Calculated properties

Q: What does r2SCAN with HSE06 band edges give for O_i in V2Te2O9 (space group P21/c) (remark: further charges may be stable)?
A: The (+2/+4) thermodynamic transition level above the valence band edge is 0.61 eV, the (+2/+4) thermodynamic transition level below the conduction band edge is 2.62 eV, the (0/+2) thermodynamic transition level above the valence band edge is 1.17 eV, the (0/+2) thermodynamic transition level below the conduction band edge is 2.07 eV, the (-2/0) thermodynamic transition level above the valence band edge is 2.43 eV and the (-2/0) thermodynamic transition level below the conduction band edge is 0.81 eV.

Task: estimate the r2SCAN with HSE06 band edges result for V_O in zircon-type HfSiO4 (remark: further charges may be stable).
Answer: (+1/+2) thermodynamic transition level above the valence band edge 2.82 eV, (+1/+2) thermodynamic transition level below the conduction band edge 4.42 eV, (0/+1) thermodynamic transition level above the valence band edge 3.07 eV and (0/+1) thermodynamic transition level below the conduction band edge 4.18 eV

Task: estimate the HSE06 result for Al on Na's site in Rb2NaAl6F21 (space group C2) (remark: further charges may be stable; By its imaginary polar vibration the perfect crystal would distort at 0 K, and these numbers are for the undistorted form).
Answer: (0/+2) thermodynamic transition level above the valence band edge 7.45 eV and (0/+2) thermodynamic transition level below the conduction band edge 2.11 eV

Q: What does r2SCAN with HSE06 band edges give for Cl_O in W2HfO8 (space group P213) (Wyckoff position 4a (0.48, 0.48, 0.48)) (remark: further charges may be stable)?
A: The (0/+1) thermodynamic transition level above the valence band edge is 3.87 eV and the (0/+1) thermodynamic transition level below the conduction band edge is 1.57 eV.

Task: estimate the HSE06 result for Si on Mg's site in MgSiP2 (space group Pna21) (remark: further charges may be stable).
Answer: (+1/+2) thermodynamic transition level above the valence band edge 1.31 eV, (+1/+2) thermodynamic transition level below the conduction band edge 1.23 eV, (0/+1) thermodynamic transition level above the valence band edge 1.59 eV and (0/+1) thermodynamic transition level below the conduction band edge 0.96 eV

Task: estimate the HSE06 result for F_O in V3BiSr2O11 (space group P-1) (on the 2i (0.08, 0.26, 0.97) site).
Answer: (0/+1) thermodynamic transition level above the valence band edge 2.60 eV and (0/+1) thermodynamic transition level below the conduction band edge 1.45 eV

Task: estimate the PBE0 result for the (Ga_Al–Si_Al) defect complex in theta-Al2O3.
Answer: (-1/+1) thermodynamic transition level above the valence band edge 6.18 eV

Task: estimate the r2SCAN with HSE06 band edges result for Al_Zn in Zn5SeS4 (space group I-4m2) (4e site (0, 0, 0.4)).
Answer: (0/+1) thermodynamic transition level above the valence band edge 3.01 eV and (0/+1) thermodynamic transition level below the conduction band edge 0.03 eV

Task: estimate the r2SCAN+rVV10 with HSE06 band edges result for Mg_Sc in ScTbRb2Te4 (space group P2/m) (remark: further charges may be stable; 4f levels left out).
Answer: (-1/0) thermodynamic transition level above the valence band edge 0.07 eV and (-1/0) thermodynamic transition level below the conduction band edge 1.65 eV

Task: estimate the HSE06 result for the (S_O–Cu_i) defect complex in baddeleyite-type HfO2 (remark: S_O–Cu_i(+6) may not be converged; a level of S_O–Cu_i may be missing).
Answer: (+4/+6) thermodynamic transition level above the valence band edge 1.03 eV and (+4/+6) thermodynamic transition level below the conduction band edge 4.65 eV

Task: estimate the DD-RSH-CAM result for V_O in AuSeO3Cl (space group P-1) (on the 2i (0.34, 0.65, 0.05) site) (remark: further charges may be stable).
Answer: (0/+2) thermodynamic transition level above the valence band edge 1.15 eV and (0/+2) thermodynamic transition level below the conduction band edge 2.79 eV

Q: What does HSE06 give for Ag_Ga in AlGaAg2O4 (space group P-3m1)?
A: The (0/+1) thermodynamic transition level above the valence band edge is 0.20 eV, the (0/+1) thermodynamic transition level below the conduction band edge is 2.23 eV, the (-1/0) thermodynamic transition level above the valence band edge is 1.51 eV and the (-1/0) thermodynamic transition level below the conduction band edge is 0.91 eV.

Task: estimate the HSE06 result for V_O in ZnCd2MgO4 (space group Imma) (on the 8i (0.23, 0.25, 0.49) site) (remark: further charges may be stable).
Answer: (+1/+2) thermodynamic transition level above the valence band edge 1.67 eV, (+1/+2) thermodynamic transition level below the conduction band edge 0.25 eV, (0/+1) thermodynamic transition level above the valence band edge 1.75 eV and (0/+1) thermodynamic transition level below the conduction band edge 0.17 eV

Task: estimate the DD-RSH-CAM result for interstitial Cu in LaCuSe2 (space group P21/c).
Answer: (0/+1) thermodynamic transition level above the valence band edge 1.89 eV and (0/+1) thermodynamic transition level below the conduction band edge 0.02 eV

Task: estimate the HSE06 result for La_Si in β-SiC.
Answer: (-1/0) thermodynamic transition level above the valence band edge 1.35 eV and (-1/0) thermodynamic transition level below the conduction band edge 0.88 eV

Q: What does r2SCAN with HSE06 band edges give for N vacancy in ZnAl2GeN4 (space group I-42m)?
A: The (-1/0) thermodynamic transition level above the valence band edge is 3.95 eV and the (-1/0) thermodynamic transition level below the conduction band edge is 0.28 eV.

Task: estimate the r2SCAN with HSE06 band edges result for Se on Sb's site in TaRuSb (space group F-43m) (remark: further charges may be stable).
Answer: (0/+1) thermodynamic transition level above the valence band edge 1.29 eV and (0/+1) thermodynamic transition level below the conduction band edge 0.01 eV

Task: estimate the DD-RSH-CAM result for Ba_K in AgK2Sb (space group Cmcm).
Answer: (0/+1) thermodynamic transition level above the valence band edge 2.04 eV and (0/+1) thermodynamic transition level below the conduction band edge 0.05 eV

Q: What does HSE06 give for H_i in rock-salt LiH?
A: The (-1/+1) thermodynamic transition level above the valence band edge is 2.77 eV and the (-1/+1) thermodynamic transition level below the conduction band edge is 1.20 eV.

Task: estimate the HSE06 result for Co on Mg's site in MgCdTe2 (space group Pmc21).
Answer: (-1/0) thermodynamic transition level above the valence band edge 2.06 eV and (-1/0) thermodynamic transition level below the conduction band edge 0.36 eV

Task: estimate the DD-RSH-CAM result for interstitial H in K3Al2As3 (space group P21/m).
Answer: (-1/+1) thermodynamic transition level above the valence band edge 1.38 eV and (-1/+1) thermodynamic transition level below the conduction band edge 1.10 eV

Q: What does r2SCAN with HSE06 band edges give for interstitial H in BaAlNbO5 (space group C2/c)?
A: The (0/+1) thermodynamic transition level above the valence band edge is 3.78 eV and the (0/+1) thermodynamic transition level below the conduction band edge is 0.70 eV.

Task: estimate the r2SCAN with HSE06 band edges result for Fe_Sn in Sn2ZnCdCu4S8 (space group P-42m) (Wyckoff position 1d (0.5, 0.5, 0)) (remark: further charges may be stable).
Answer: (-1/0) thermodynamic transition level above the valence band edge 0.12 eV and (-1/0) thermodynamic transition level below the conduction band edge 1.02 eV

Q: What does HSE06 give for Si_B in CaB5O8(OH)·H2O (space group P21/c) (4e site (0.32, 0.05, 0.65))?
A: The (-1/+1) thermodynamic transition level above the valence band edge is 4.77 eV and the (-1/+1) thermodynamic transition level below the conduction band edge is 2.55 eV.

Q: What does HSE06 give for F on Se's site in La2CuGaSe5 (space group Cmc21) (site 4a at 0 0.31 0.34) (remark: further charges may be stable)?
A: The (-1/+1) thermodynamic transition level above the valence band edge is 1.37 eV and the (-1/+1) thermodynamic transition level below the conduction band edge is 0.04 eV.

Task: estimate the HSE06 result for the (La_Zr–F_i) defect complex in monoclinic ZrO2 (space group P21/c) (remark: La_Zr–F_i(+1) can rearrange into a lower defect; the host may rearrange around La_Zr–F_i(+1); a lower state of La_Zr–F_i(+1) may be missing; the host may rearrange around La_Zr–F_i(0)).
Answer: (0/+1) thermodynamic transition level above the valence band edge 0.48 eV and (0/+1) thermodynamic transition level below the conduction band edge 4.73 eV

Q: What does r2SCAN with HSE06 band edges give for Pm_Na in BeNa2SiO4 (space group P21/c) (4e site (0.0, 0.21, 0.11)) (remark: further charges may be stable; 4f levels left out)?
A: The (+1/+2) thermodynamic transition level above the valence band edge is 5.36 eV, the (+1/+2) thermodynamic transition level below the conduction band edge is 1.17 eV, the (0/+1) thermodynamic transition level above the valence band edge is 6.29 eV and the (0/+1) thermodynamic transition level below the conduction band edge is 0.23 eV.

Q: What does DD-RSH-CAM give for V_S in InAgSeS (space group I212121) (remark: further charges may be stable)?
A: The (0/+2) thermodynamic transition level above the valence band edge is 0.67 eV and the (0/+2) thermodynamic transition level below the conduction band edge is 0.97 eV.

Task: estimate the HSE06 result for N_O in Hf2ON2 (space group I4/mmm).
Answer: (-1/0) thermodynamic transition level above the valence band edge 0.98 eV and (-1/0) thermodynamic transition level below the conduction band edge 2.04 eV

Q: What does HSE06 give for F vacancy in SrZnPF (space group P4/nmm)?
A: The (0/+1) thermodynamic transition level above the valence band edge is 1.70 eV and the (0/+1) thermodynamic transition level below the conduction band edge is 0.02 eV.

Task: estimate the r2SCAN with HSE06 band edges result for O_As in CuSrAs (space group P63/mmc).
Answer: (0/+1) thermodynamic transition level above the valence band edge 0.04 eV, (0/+1) thermodynamic transition level below the conduction band edge 0.50 eV, (-1/0) thermodynamic transition level above the valence band edge 0.36 eV and (-1/0) thermodynamic transition level below the conduction band edge 0.17 eV

Task: estimate the HSE06 result for interstitial Ga in InGa3N4 (space group P3m1).
Answer: (+1/+3) thermodynamic transition level above the valence band edge 1.68 eV and (+1/+3) thermodynamic transition level below the conduction band edge 0.18 eV